TbZnSn2 (P4/nmm) was studied in PBEsol, where its density equals 8.582 g/cm^3, its average nearest-neighbour interatomic distance equals 2.943 Å, its unit-cell parameter a equals 4.330 Å, its lattice constant c equals 9.532 Å and its Tb-site bond length averaged over the 12 nearest neighbours equals 3.183 Å. Bi12SnO20 (I23) (-1.2% uniaxial strain along [111]) was studied in HSE06, where its cell volume per atom equals 16.4 Å^3/atom. ordered Cd₀.₈Mg₀.₂S₀.₈Se₀.₂ (R3m, #160) (+1.6% isotropic strain within the (112̄0) plane) was studied in PET-OMAD-S (machine-learned potential), where its strain energy Es equals 3.401 meV per atom and its mean in-plane stress σ∥ (positive = tensile) equals 1.358 GPa. Ca₃Nb₂O₈ (C2/m, #12) was studied in r2SCAN, where its density equals 3.701 g/cm^3, its average nearest-neighbour interatomic distance equals 1.968 Å, its unit-cell parameter a equals 10.69 Å, its cell length b equals 6.763 Å, its lattice constant c equals 5.805 Å and its β angle of the conventional unit cell equals 111.8 deg. In experiments on Ca3Nb2O8 (phase not stated), the density is 4.23 g/cm³.